DFT results

Crystal	System	Method	Remark	Result
amorphous In-Ga-Zn oxide (In:Ga:Zn = 1:4:1)	Zn atom (bonded to 4 O; 2.85 Å from the defect) at interstitial H (charge -1; as a hydroxyl; nearest metals Ga at 2.5 Å, Ga at 2.7 Å, In at 2.7 Å, In at 2.7 Å and Zn at 2.8 Å)	r2SCAN meta-GGA	such values missed their lab check; a learned potential made the glass; metals trap two of the electrons, and in HSE06 such forms are almost never as stable as charge +1; includes a lasting rearrangement of the glass	quadrupole coupling C_Q of ⁶⁷Zn 27.1 MHz; field-gradient asymmetry η 0.82
amorphous multicomponent oxide with In, Ga and Zn cations in a mole ratio of 5:1:3	Zn atom (bonded to 4 O at 1.88 to 1.99 Å), pristine structure from quench run 5	r2SCAN meta-GGA	such values missed their lab check; a learned potential made the glass	quadrupole coupling C_Q of ⁶⁷Zn -18.6 MHz; field-gradient asymmetry η 0.25
amorphous ternary oxide containing indium and zinc in a mole ratio of 1 to 2	Zn atom (bonded to 5 O; 3.90 Å from the defect) at an O vacancy holding one H (charge -1; as H on metal; the missing O was bonded to 4 Zn; nearest metals Zn at 1.7 Å, Zn at 1.7 Å, Zn at 1.9 Å, Zn at 2.3 Å and Zn at 3.2 Å)	r2SCAN meta-GGA	such values missed their lab check; a learned potential made the glass; it may ionize in a larger cell; metals trap two of the electrons, and in HSE06 such forms are almost never as stable as charge +1	quadrupole coupling C_Q of ⁶⁷Zn 13.5 MHz; field-gradient asymmetry η 0.48
amorphous multicomponent oxide with In, Ga and Zn cations in a mole ratio of 1:3:2	Zn atom (bonded to 6 O; to 5 O without the defect; 3.84 Å from the defect) at an O vacancy (charge +2; the missing O was bonded to 2 Ga and 1 Zn; nearest metals Ga at 1.9 Å, Zn at 2.1 Å, Ga at 2.6 Å, Ga at 3.2 Å and Zn at 3.3 Å)	r2SCAN meta-GGA	such values missed their lab check; a learned potential made the glass	quadrupole coupling C_Q of ⁶⁷Zn 22.8 MHz; field-gradient asymmetry η 0.29
amorphous ternary oxide containing indium and zinc in a mole ratio of 1 to 5	Zn atom (bonded to 3 O and 1 H; to 3 O without the defect; 1.66 Å from the defect) at interstitial H (charge -1; as H on metal; nearest metals Zn at 1.6 Å, Zn at 1.7 Å, Zn at 2.4 Å, Zn at 2.5 Å and In at 3.1 Å)	HSE06 on r2SCAN geometries	such values missed their lab check; a learned potential made the glass; usually not the lowest form at this charge	quadrupole coupling C_Q of ⁶⁷Zn 30.0 MHz
amorphous ternary oxide containing indium and zinc in a mole ratio of 1 to 3	Zn atom (with a share of the trapped electrons; neighbours O at 2.01, 2.02 and 2.05 Å; nearest metal In at 2.70 Å; 1.18 Å from the defect) at an O vacancy (charge 0; the missing O was bonded to 2 In and 1 Zn; nearest metals Zn at 1.2 Å, In at 1.9 Å, In at 2.1 Å, Zn at 3.2 Å and Zn at 3.4 Å)	HSE06 on r2SCAN geometries	such values missed their lab check; a learned potential made the glass	quadrupole coupling C_Q of ⁶⁷Zn -15.5 MHz; field-gradient asymmetry η 0.33
amorphous multicomponent oxide with In, Ga and Zn cations in a mole ratio of 1:3:6	Zn atom (bonded to 4 O; 3.98 Å from the defect) at an O vacancy holding one H (charge -1; as H on metal; the missing O was bonded to 1 Ga and 3 Zn; nearest metals Zn at 1.9 Å, Zn at 2.0 Å, Ga at 2.1 Å, Zn at 2.7 Å and Ga at 2.8 Å)	r2SCAN meta-GGA	such values missed their lab check; a learned potential made the glass; metals trap two of the electrons, and in HSE06 such forms are almost never as stable as charge +1	quadrupole coupling C_Q of ⁶⁷Zn -15.1 MHz; field-gradient asymmetry η 0.52
amorphous multicomponent oxide with In, Ga and Zn cations in a mole ratio of 3:1:2	Zn atom (bonded to 5 O; 3.29 Å from the defect) at interstitial H (charge -1; as a hydroxyl; nearest metals In at 2.5 Å, In at 2.6 Å, Zn at 2.6 Å, Zn at 2.7 Å and Zn at 2.7 Å)	r2SCAN meta-GGA	such values missed their lab check; a learned potential made the glass; metals trap two of the electrons, and in HSE06 such forms are almost never as stable as charge +1; includes a lasting rearrangement of the glass	quadrupole coupling C_Q of ⁶⁷Zn 24.0 MHz; field-gradient asymmetry η 0.44
amorphous ternary oxide containing gallium and zinc in a mole ratio of 1 to 5	Zn atom (bonded to 4 O at 1.96 to 2.06 Å), pristine structure from quench run 3	r2SCAN meta-GGA	such values missed their lab check; a learned potential made the glass	quadrupole coupling C_Q of ⁶⁷Zn -19.3 MHz; field-gradient asymmetry η 0.77
amorphous InGaZnO4	Zn atom (bonded to 4 O; 3.06 Å from the defect) at an O vacancy holding one H (charge -1; as H on metal; the missing O was bonded to 3 In; nearest metals In at 1.7 Å, In at 1.8 Å, In at 2.2 Å, Zn at 3.1 Å and In at 3.2 Å)	r2SCAN meta-GGA	such values missed their lab check; a learned potential made the glass; it may ionize in a larger cell; metals trap two of the electrons, and in HSE06 such forms are almost never as stable as charge +1	quadrupole coupling C_Q of ⁶⁷Zn 27.7 MHz; field-gradient asymmetry η 0.55
amorphous ternary oxide containing gallium and zinc in a mole ratio of 1 to 2	Zn atom (bonded to 4 O at 1.87 to 2.08 Å), pristine structure from quench run 7	HSE06 on r2SCAN geometries	such values missed their lab check; a learned potential made the glass	quadrupole coupling C_Q of ⁶⁷Zn -31.4 MHz
amorphous multicomponent oxide with In, Ga and Zn cations in a mole ratio of 1:1:4	Zn atom (bonded to 4 O; 3.18 Å from the defect) at an O vacancy holding one H (charge -1; as H on metal; the missing O was bonded to 1 Ga and 2 Zn; nearest metals Zn at 1.4 Å, Ga at 1.8 Å, Zn at 2.0 Å, Zn at 3.4 Å and In at 3.6 Å)	r2SCAN meta-GGA	such values missed their lab check; a learned potential made the glass; it may ionize in a larger cell; metals trap two of the electrons, and in HSE06 such forms are almost never as stable as charge +1	quadrupole coupling C_Q of ⁶⁷Zn -12.6 MHz; field-gradient asymmetry η 0.75